DFT results

With transition-state theory on optB88-vdW//r2SCAN+rVV10, we obtain for the reaction [C6H4N3]* + Hf(NMe2)4 → NMe2* + [C6H4N3]Hf(NMe2)3 (Hf(NMe2)4 = tetrakis(dimethylamido)hafnium) at a full inhibitor layer of benzotriazole (bound by benzotriazole + OH* → C6H4N3* + H2O; 2.1 per nm²), less one molecule per cell, on amorphous SiO2 with 4.1×10¹⁴ OH/cm² (1.45 nm² slab cell, gas phase at 10 Pa) (remark: not checked against measurements; an unconfirmed saddle; one patch of a glass that a learned potential made; the reference layer relaxed to a lower form; the slab has a lower form; with estimated vibrations) an Arrhenius activation energy at 250 °C, relative to the adsorbed state of 0.39 eV, a log10 of the first-order rate constant for reaction of the adsorbed species, in s⁻¹, at 250 °C of 9.4, a log10 of the rate constant of the reverse reaction in s⁻¹ at 250 °C of 2.1 and a log10 of the reaction probability at 250 °C of -1.0.
Calculations on a C atom (in C9H24HfN3; bonded to 2 H, N and C; one of 3 alike) of the adsorbed product of the step Hf(NEtMe)4 → Hf(NEtMe)3* + NEtMe* on bare Ge(100) p(2×2) surface with tilted dimers (adsorbed at a surface density of 0.78 × 10¹⁴ per cm²) with PBEsol ΔSCF on r2SCAN+rVV10 geometries (remark: not checked against measurements; the product may have lower forms) yield a ΔBE(C 1s) vs. gas-phase TEMAHf (reference C bonded to 2 H, N and C) of -0.14 eV.
With r2SCAN + T-matrix and Boltzmann transport, we obtain for a Rh substitutional on Si in 4H-SiC (4H structure at 300 K, h site of the Si sublattice, defect charge +1, 1 × 10^20 defects per cm³, scattering by free carriers omitted, single-mode RTA) (remark: this method missed its lab check on dopants that give free carriers; the defect's scattering is probably a little low) an upper cutoff frequency for 50% of the cumulative phonon thermal conductivity of 2.6 THz and a phonon mean free path ℓ at which the normalised accumulated κ is 50% of 1200 nm.
With r2SCAN (VASP), we obtain for interstitial Ag at the (111) extrinsic stacking fault in Si [Fd-3m] (charge state +1) a q_Bader(Ag) at the lowest-energy site in or beside the fault of 0.1 e, a minimum Ag–Si separation for the most stable site at or adjacent to the fault of 2.606 angstrom, a net atomic charge of Ag from Bader analysis, far from the fault of 0.0 e and a shortest nearest-neighbour distance d(Ag–Si) at a site remote from the fault of 2.494 angstrom.
Calculations on Ru(EtCp)2 adsorbed on bare Ir(111) (coverage 0.98 × 10¹⁴ cm⁻², molecular state) with rev-vdW-DF2 (remark: partly dissociated, with a bond stretched by over 18%; at best metastable, as a reacted form is lower in r2SCAN+rVV10) yield a shortest adsorbate–surface C–Ir distance of 2.09 angstrom.
Calculations on a surface Al atom (bonded to 6 Ni and 4 Al, and to S of the adsorbate; level with the adsorbate-free surface's top heavy atom; one of 2 alike) beside reacted COS (split into CO (on Ni) and S (on Al and Ni)) on clean (110) surface of NiAl (adsorbed at a surface density of 1.08 × 10¹⁴ per cm²) with PBEsol ΔSCF on r2SCAN+rVV10 geometries (remark: its lab check passed, but had no case like this; other products may be lower) yield an aluminum 2p3/2 core-electron binding energy shift (ΔCEBE) from the same level in the substrate of 0.37 eV.
With HSE06, we obtain for Co adatom on free-standing monolayer black phosphorus (remark: the same atoms are lower as another defect; not checked against measurements) a binding energy of the free neutral atom to the sheet (positive if bound) of 2.01 eV.
With PBE0-D3(BJ)//ωB97X-D3(BJ), we obtain for the conversion of MoO2Br2 and SiH3N(CH3)2 into MoO2(N(CH3)2)Br and SiH3Br by ligand exchange in the vapor phase (remark: not checked against measurements) a Δ‡H at 298 K (singlet PES, referenced to separated reactants) of 20.8 kJ mol⁻¹.
With RPBE//rev-vdW-DF2, we obtain for iPr-amd adsorbed on Ni-terminated δ-Ni2Si(100) (axes b < a < c) (iPr-amd: N,N'-diisopropylacetamidinate) (remark: the same calculation in rev-vdW-DF2 missed its lab check) a formation energy (gas-phase references: CH4, NH3, H2) of 8.36 eV.
Calculations on the reaction RhH(PF3)4(g) + Al(C2H5)3(g) → RhAl(s) + 4 PF3(g) + 3 C2H4(g) + 2 H2(g) with optB88-vdW//rev-vdW-DF2 (remark: this method missed its lab check, putting depositions too far uphill) yield a reaction energy without zero-point or thermal corrections of 2.44 eV, a Gibbs free energy change at 200 °C for gaseous reactants and products each at 1 bar of -2.88 eV, a Gibbs free energy change at 300 °C for gaseous reactants and products each at 1 bar of -3.85 eV and a Gibbs free energy change at 400 °C for gaseous reactants and products each at 1 bar of -4.80 eV.
With r2SCAN+rVV10, we obtain for the reaction Si-H + HF → Si-F + H2 of one molecule with one Si-H bond in hydrogenated amorphous silicon carbon nitride (SiCN:H) with 21 at.% H (model composition Si46N32C26H28) (at one 1.49 Å bond picked as typical, with the attacked Si bonded to H at 1.49, N at 1.80, C at 1.88 and C at 1.96 Å, and the leaving H to 1 Si) (remark: this method missed its lab check on reaction energies; the glass is a bond-switching model; this glass's gap and easiest reactions may be those of defects) a ΔE_r (free gas + empty glass → reacted glass + free gaseous byproduct, < 0 if favorable) of -1.54 eV.
Calculations on interstitial Mg in 1T-HfS2 [P-3m1] with HSE06 (remark: a further charge may be stable; a lower state may be missing; this method missed its lab check) yield a highest thermodynamically stable charge state of 2 e and a lower limit of the stable charge states of 0.00 e.